Calculated properties

amorphous In-Zn-O with In:Zn = 5:1, O atom (bonded to 4 In; 3.60 Å from the defect) at an O vacancy (charge 0; the missing O was bonded to 2 In and 1 Zn; nearest metals In at 1.2 Å, In at 2.1 Å, Zn at 2.2 Å, Zn at 3.1 Å and In at 3.4 Å) / HSE06 on r2SCAN geometries (remark: such values missed their lab check; a learned potential made the glass) / ¹⁷O NMR quadrupolar coupling parameter C_Q: 3.56 MHz
gallium phosphide (GaP), nitrogen–vacancy defect pair (N_P–V_Ga), charge -1, spin 1, about C3v symmetry, nucleus: Ga with 4 P at 2.36 to 2.39 Å, 2.36 Å from the atom with the most spin, mean of 6 alike / PBEsol on HSE06 geometries (remark: the isotropic part lacks core polarization) / isotropic hyperfine parameter a(⁶⁹Ga): -0.06 MHz / Ga-69 dipolar hyperfine constant A_dip (A∥ = A_iso + 2A_dip): 3.08 MHz
Mn(C2O4)2(H2O)2²⁻ (aq), distorted octahedral, sextet, ligand bound by 4 carboxyl O; ligand, in any protonation state: oxalate / B3LYP-D4/C-PCM with no outer waters / shortest Mn–O bond distance to the ligand's carboxyl O: 2.164 Å / maximum Mn–O(carboxyl) bond distance: 2.172 Å / Mn–O(water) bond distance: 2.278 Å
Cl-doped α-Ga2O3 (R-3c) with 4.17% of the O sites substituted (2.6×10²¹ cm⁻³), regularly spaced neutral dopants, constrained to the pristine r2SCAN cell, no SO coupling / r²SCAN (remark: not checked against measurements) / VBM energy of the doped crystal relative to the pristine VBM, after alignment at the host cores: -0.030 eV / spectral weight P_Km(k) of the valence band edge state: 93 % / Cl-projected weight of the valence-band edge: 3.3 % / doping-induced conduction band edge shift (aligned at the host cores): 0.021 eV / fraction of spectral weight preserved at the conduction band edge: 97 % / Cl share of the CB edge: 1.8 %
pristine (110) facet of W, ordered monolayer of the thiol C6HF5S (R-SH → RS* + ½ H2, R = pentafluorophenyl), areal density 2.83 nm⁻², 1-molecule supercell / optB88-vdW on rev-vdW-DF2 geometries (remark: not checked against measurements; noisy by about 0.05 eV) / work function Φ of the uncoated substrate: 5.06 eV
ZrSSe (Se-Zr-S from the bottom) on ZrSe2 bilayer with the ZrSe2 layer on AbC and the ZrSSe layer on BcA sites, site letters run upward, cations lowercase and anions uppercase, layers constrained to equal in-plane lattice constants / LDA (remark: not checked against measurements; rough, as the gap is nearly or fully closed) / E − E(AbC AbC): 55.85 meV per unit cell / perpendicular distance between facing atomic planes of neighbouring layers: 3.040 Å / electrostatic potential jump from the vacuum below to the vacuum above: 62.8 mV / interlayer shear mode of rigid layers: 7.9 cm-1 / rigid-layer breathing mode frequency: 34.1 cm-1
reaction Ni(iPr-amd)2* → Ni(iPr-amd)* + iPr-amd* on Al-terminated Ni2Al3(10-11), iPr-amd: N,N'-diisopropylacetamidinate / rev-vdW-DF2 / length of the breaking Ni-N bond in the transition state: 2.77 Å / imaginary frequency of the transition state (magnitude, rigid slab): 78 cm-1 / net Bader charge on the adsorbate in the activated complex: -3.36 e / zero-point energy correction to the forward activation energy: -0.02 eV
α-PdCl2(110), reaction Pd(en)* + 2 Cl* → Pd vacancy + PdCl2(en)(g) (en = ethylenediamine) at a top Pd atom (originally bonded to 4 Cl), 1.55 nm² cell / r2SCAN+rVV10 (remark: not checked against measurements) / etch product desorption energy: 3.66 eV
Rh atom dissolved interstitially in amorphous Sc2O3, defect charge +3, E_F at mid-gap, mean over cells (lowest-energy site in each) / r²SCAN (remark: not checked against measurements; a learned potential made the glass) / E_sol (ref. bulk Rh): 2.91 eV / incorporation energy relative to an isolated Rh atom: -2.49 eV
amorphous In-Zn-O with In:Zn = 1:1, In atom (bonded to 4 O; to 5 O without the defect; 2.21 Å from the defect) at an O vacancy (charge +2; the missing O was bonded to 4 In; nearest metals In at 2.2 Å, In at 2.3 Å, In at 2.4 Å, In at 2.8 Å and Zn at 3.2 Å) / r²SCAN (remark: not checked against measurements; a learned potential made the glass; without the cell's charged background, about 0.2 eV higher per unit of positive charge; with the core hole its sign may differ) / initial-state In 1s core-level binding energy shift relative to the In average in the defect-free film: 0.49 eV / change in the atom's initial-state In 1s binding energy on introducing the defect: 0.27 eV
S-doped InN (P63mc, 2.78% of N sites substituted, 8.9×10²⁰ cm⁻³), regularly spaced neutral dopants, constrained to the pristine r2SCAN cell, no SO coupling / HSE06 on r2SCAN geometries (remark: this method missed its lab check) / absorption-edge blueshift of the pristine host in the rigid-band approximation (RBA) at equivalent electron doping: 1.732 eV / rigid-band conductivity effective mass of the pure host at the same free-electron density: 0.383 m0 / unscreened free-carrier plasma energy from rigid filling of the undoped host's conduction bands to the same electron concentration: 1.79 eV
the gas-phase reaction Hf(CH3O)3Cp + cyclo[NHSiH2NHSiH2] → Hf(NHSiH2NHSiH2OCH3)(CH3O)2Cp, second reactant: a molecular model of a silazane ring of two Si; surface modeled: silicon nitride / collision-limit rate theory on r2SCAN-D4//ωB97X-D3(BJ) (remark: not checked against measurements; no saddle was found, and the real rate may be far lower; the new group bends back onto the metal, which a surface may not allow; a structure keeps a stray imaginary mode; a second search found a slower path, over a saddle) / decadic logarithm of an upper limit on the reaction rate constant in cm³ per molecule per second at 100 °C in the high-pressure limit: -9.6 / decadic logarithm of an upper limit on the reaction rate constant in cm³ per molecule per second at 200 °C in the high-pressure limit: -9.5 / decadic logarithm of an upper limit on the reaction rate constant in cm³ per molecule per second at 300 °C in the high-pressure limit: -9.5 / decadic logarithm of an upper limit on the reaction rate constant in cm³ per molecule per second at 400 °C in the high-pressure limit: -9.5
ruthenium silicide (RuSi) in Pm-3m, cubic, dissolved Fe, Δμ_i ≤ 0 and vacancy E_f ≥ 0 as the only bounds on the rich limits, no limits from other compounds / PBEsol on r2SCAN geometries (remark: the same calculation in r2SCAN missed its lab check) / equilibrium activation energy for diffusion by the Si vacancy mechanism, relative to its most stable site (Ru-rich limit): 3.56 eV / Si-rich equilibrium activation enthalpy of diffusion via V_Si, with its most stable site as the zero of energy: 6.32 eV
neutral Lu atom interacting with a neutral Ta atom in vacuum, lowest-lying state found, rV(r)/(Z_1Z_2) in atomic units / scalar-relativistic r2SCAN (remark: not checked against measurements; lacks spin-orbit coupling, which matters here) / Coulomb screening function at an internuclear distance of 1.1 Å: 0.00225 / Coulomb screening function at an internuclear distance of 1.2 Å: 0.00151 / Coulomb screening function at an internuclear distance of 1.3 Å: 0.00102 / Coulomb screening function at an internuclear distance of 1.4 Å: 0.000674 / Coulomb screening function at an internuclear distance of 1.5 Å: 0.000432 / Coulomb screening function at an internuclear distance of 1.6 Å: 0.000267
rearranged form of amorphous Si3N4 with NH2 and NH, one impact of a neutral 50 eV Ar atom, incident at 55° from the normal, on a line that passes 1.34 Å from H 2.4 Å below the top and 1.36 Å from N 3.0 Å below the top, slab at 0 K, at the moment of the greatest force on the projectile / PBEsol on r2SCAN geometries (remark: not checked against measurements; one trajectory, not a mean; a learned potential made the glass) / PE vs. resting slab + distant projectile: 20.95 eV
hydroxylated m-HfO2(-111) slab with 2.3 singly coordinated and 2.3 bridge-bonded OH groups per nm² of surface, F atom (bonded to C) of intact adsorbed CF2, at a coverage of 0.76/nm² / r2SCAN ΔSCF on r2SCAN+rVV10 geometries (remark: not checked against measurements; at best metastable, as a reacted form is lower; a bond of the surface opens) / ΔBE(F 1s) vs. F bonded to C in CF2(g): -4.23 eV / initial-state contribution to the F 1s core-level shift relative to F bonded to C in gas-phase CF2: -2.21 eV / core-hole screening part of the F 1s CLS relative to F bonded to C in an isolated CF2 molecule: -2.02 eV